DFT results

Crystal & Case & Functional & Remark & Result \\
\hline
a-SiO$_2$ with 4.1 F/nm² & reaction F* + MoOCl4 → Cl* + MoOFCl3, in-plane cell area 1.45 nm², pressure of the gas 10 Pa & transition-state theory on rev-vdW-DF2//r2SCAN+rVV10 & this method missed its lab check on sticking probabilities; a higher saddle may lie on the way; one patch of a glass that a learned potential made; the slab has a lower form & lg(r$_{net}$ / s⁻¹) per site, competing pathways excluded, T = 150 °C -9.7; lg(r$_{net}$ / s⁻¹) per site, competing pathways excluded, T = 250 °C -8.0; lg(r$_{net}$ / s⁻¹) per site, competing pathways excluded, T = 350 °C -6.9; lg(r$_{net}$ / s⁻¹) per site, competing pathways excluded, T = 450 °C -6.0 \\
clean TiN(100) surface & reaction Mo(CO)6 → Mo(CO)5* + CO* at a full inhibitor layer of butyltrihydroxysilane (bound by Si(nBu)(OH)3 → SiC4H11O3* + ½ H2; 5.6 per nm²), 1.78 nm² surface unit cell & optB88-vdW//r2SCAN+rVV10 & not checked against measurements; a structure isn't fully relaxed; a surface atom is drawn up, over an unknown barrier; from a constrained structure, not a true saddle; its electronic state is in doubt & TS energy relative to separated reactants 9.48 eV; activation energy E$_a$ referenced to the adsorbed state 9.91 eV; change in transition-state energy on inhibition, inhibited minus uninhibited, most favourable site on each surface 10.29 eV \\
clean (111) facet of Cu & reaction HfCp(NMe2)3 → Hf(C5H5)(NMe2)2* + NMe2* (HfCp(NMe2)3 = (cyclopentadienyl)tris(dimethylamido)hafnium) at a full inhibitor layer of isopropanol (bound by iPrOH → C3H7O* + ½ H2; 3.4 per nm²), less one molecule per cell,, 1.48 nm² surface unit cell & r2SCAN+rVV10 & not checked against measurements; the inhibitors move aside, over an unknown barrier & reaction energy before product desorption, relative to the separated reactants 0.98 eV \\
β-Si$_3$N$_4$(0001) covered with Cl (6.0 nm⁻²) and NH (6.0 nm⁻²) & reaction N-H* + HfCl4 → N-HfCl3* + HCl, 1.50 nm² surface unit cell & optB88-vdW//r2SCAN+rVV10 & not checked against measurements & reaction energy before product desorption, relative to the separated reactants 1.63 eV; reaction energy from the separated reactants to the separated products 1.83 eV; ΔE$_{des}$ (gaseous product) 0.20 eV \\
clean (110) facet of W & reaction [C4H9S]* + Zr(NMe2)4 → NMe2* + [C4H9S]Zr(NMe2)3 (Zr(NMe2)4 = tetrakis(dimethylamido)zirconium) at a full inhibitor layer of butanethiol (bound by BuSH → C4H9S* + ½ H2; 6.1 per nm²), in-plane cell area 1.48 nm², pressure of the gas 10 Pa & transition-state theory on optB88-vdW//r2SCAN+rVV10 & not checked against measurements; an inhibitor lifts off the surface, over an unknown barrier; from a constrained structure, not a true saddle; with estimated vibrations & log10 of the forward rate constant from the adsorbed state (s⁻¹) at 250 °C -66.1 \\
O-precovered Ru(0001) (θ = 0.25 ML, hcp hollows, 2×2 structure) & reaction Ru(tmm)(CO)3 → Ru(tmm)(CO)2* + CO* (Ru(tmm)(CO)3 = tricarbonyl(trimethylenemethane)ruthenium) at a full inhibitor layer of (dimethylamino)trimethylsilane (bound by SiMe3(NMe2) → SiC3H9* + C2H6N*; 1.1 per nm²), 1.76 nm² surface unit cell & optB88-vdW//r2SCAN+rVV10 & not checked against measurements; a higher saddle may lie on the way; from a constrained structure, not a true saddle; the inhibitors move aside, over an unknown barrier & TS energy relative to separated reactants -0.90 eV; activation energy E$_a$ referenced to the adsorbed state 0.48 eV; change in transition-state energy on inhibition, inhibited minus uninhibited, most favourable site on each surface 1.25 eV \\
non-crystalline HfO$_2$ with 6.7 surface OH groups per square nanometer & reaction [C6H6N]* + HfCp(OMe)3 → OMe* + [C6H6N]Hf(C5H5)(OMe)2 (HfCp(OMe)3 = (cyclopentadienyl)trimethoxohafnium) at a full inhibitor layer of aniline (bound by aniline + OH* → C6H6N* + H2O; 4.2 per nm²), less one molecule per cell,, in-plane cell area 1.19 nm², pressure of the gas 10 Pa & transition-state theory on r2SCAN+rVV10 & not checked against measurements; from a constrained structure, not a true saddle; one patch of a glass that a learned potential made; the products lie above the transition state; with estimated vibrations & log₁₀ of the Arrhenius prefactor for the surface reaction starting from the adsorbed state, in s⁻¹, at 250 °C 4.8; log10 of the forward rate constant from the adsorbed state (s⁻¹) at 250 °C -3.9 \\
clean NiAl(110) surface & reaction Ru(tmm)(CO)3 → Ru(tmm)(CO)2* + CO* (Ru(tmm)(CO)3 = tricarbonyl(trimethylenemethane)ruthenium), 0.92 nm² surface unit cell & RPBE//r2SCAN+rVV10 & r2SCAN+rVV10 missed its lab check on barriers; a higher saddle may lie on the way; a lower path may exist & TS energy relative to separated reactants 1.44 eV \\